Formula	Case	Functional	Remark	max. Xe depth relative to the highest host atom (positive below, negative above) [Å]	Shortest distance reached between the projectile and any fluorine atom [Å]	Shortest distance reached between the projectile and any hafnium atom [Å]	Shortest distance reached between the projectile and any oxygen atom [Å]
fluorinated monoclinic HfO2(-111), with 18.3 F per nm²	one impact of a neutral 25 eV Xe atom, incident along the normal, aimed at a point 0.1 Å from the highest Hf atom, on a line that passes 0.54 Å from F 1.8 Å above the top and 0.10 Å from Hf at the top, slab at 0 K	r2SCAN molecular dynamics	one trajectory, not a mean	-1.66	1.96	2.18	2.53